Computed values

With LAK on r2SCAN geometries, we obtain for an O atom (bonded to 2 In and 1 Ga; 3.35 Å from the defect) at an O vacancy holding two H (charge 0; as two H on metals; the missing O was bonded to 1 In and 2 Ga; nearest metals Ga at 1.9 Å, In at 2.4 Å, In at 3.1 Å, Ga at 3.3 Å and Ga at 3.4 Å) in a-In-Ga-O (cation ratio In:Ga = 1:2) (remark: such values missed their lab check; a learned potential made the glass; includes a lasting rearrangement of the glass) a ¹⁷O quadrupolar coupling constant C_Q of 4.18 MHz.

With HSE06 on r2SCAN geometries, we obtain for an O atom (bonded to 2 In and 1 Zn at 1.94 to 2.13 Å) in InGaZnO4 in the amorphous state (melt-quench model no. 2, without defects) (remark: such values missed their lab check; a learned potential made the glass) a ¹⁷O quadrupolar coupling constant C_Q of 5.61 MHz.

Calculations on an O atom (bonded to 1 Ga and 2 Zn; 3.70 Å from the defect) at an O vacancy holding two H (charge +2; as one H on metal and a hydroxyl; the missing O was bonded to 1 In, 1 Ga and 2 Zn; nearest metals In at 2.0 Å, Zn at 2.2 Å, Zn at 2.4 Å, Ga at 2.6 Å and Zn at 3.5 Å) in amorphous InGaZnO_x (In/Ga/Zn molar ratio 1/1/2) with LAK on r2SCAN geometries (remark: such values missed their lab check; a learned potential made the glass; includes a lasting rearrangement of the glass) yield a ¹⁷O quadrupolar coupling constant C_Q of 3.75 MHz.

Calculations on an O atom (bonded to 3 In; 2.75 Å from the defect) at interstitial H (charge -1; as H on metal; nearest metals In at 1.8 Å, In at 2.2 Å, Ga at 2.6 Å, In at 2.8 Å and In at 3.4 Å) in amorphous In-Ga-Zn oxide (In:Ga:Zn = 3:1:1) with LAK on r2SCAN geometries (remark: such values missed their lab check; a learned potential made the glass; usually not the lowest form at this charge; includes a lasting rearrangement of the glass) yield a ¹⁷O quadrupolar coupling constant C_Q of -2.15 MHz.

Calculations on an O atom (bonded to 3 In; 1.42 Å from the defect) at interstitial H (charge +1; as a hydroxyl; nearest metals In at 2.5 Å, In at 2.6 Å, In at 2.7 Å, In at 2.7 Å and In at 2.7 Å) in In2O3 in the amorphous state with HSE06 on r2SCAN geometries (remark: such values missed their lab check; a learned potential made the glass) yield a ¹⁷O quadrupolar coupling constant C_Q of 3.33 MHz.

With LAK on r2SCAN geometries, we obtain for an O atom (bonded to 2 In and 1 Ga at 1.86 to 2.14 Å) in a-In-Ga-O (cation ratio In:Ga = 1:1) (melt-quench model no. 1, without defects) (remark: such values missed their lab check; a learned potential made the glass) a ¹⁷O quadrupolar coupling constant C_Q of 4.60 MHz.

Calculations on an O atom (bonded to 2 Ga and 1 Zn at 1.87 to 2.01 Å) in amorphous InGaZnO_x (In/Ga/Zn molar ratio 1/3/2) (melt-quench model no. 2, without defects) with HSE06 on r2SCAN geometries (remark: such values missed their lab check; a learned potential made the glass) yield a ¹⁷O quadrupolar coupling constant C_Q of 5.72 MHz.

With r2SCAN with semicore states, we obtain for an O atom (bonded to 2 Ga and 1 Zn at 1.81 to 1.89 Å) in amorphous In-Ga-Zn oxide (In:Ga:Zn = 1:4:1) (defect-free, quenched sample 1) (remark: such values missed their lab check; a learned potential made the glass) a ¹⁷O quadrupolar coupling constant C_Q of 5.77 MHz.

With HSE06 on r2SCAN geometries, we obtain for an O atom (bonded to 1 In, 1 Ga and 2 Zn; 3.48 Å from the defect) at interstitial H (charge +1; as a hydroxyl; nearest metals In at 2.5 Å, In at 2.7 Å, Zn at 2.8 Å, In at 2.9 Å and In at 3.0 Å) in amorphous In-Ga-Zn oxide (In:Ga:Zn = 5:1:3) (remark: such values missed their lab check; a learned potential made the glass; the sign means little, as η is near 1) a ¹⁷O quadrupolar coupling constant C_Q of 2.17 MHz.

Calculations on an O atom (bonded to 3 In and 1 Ga; 2.97 Å from the defect) at an O vacancy holding one H (charge +1; as H on metal; the missing O was bonded to 2 In and 1 Ga; nearest metals In at 2.1 Å, In at 2.1 Å, Ga at 2.8 Å, Zn at 3.7 Å and Ga at 3.9 Å) in amorphous InGaZnO_x (In/Ga/Zn molar ratio 2/1/1) with LAK on r2SCAN geometries (remark: such values missed their lab check; a learned potential made the glass; includes a lasting rearrangement of the glass) yield a ¹⁷O quadrupolar coupling constant C_Q of -3.24 MHz.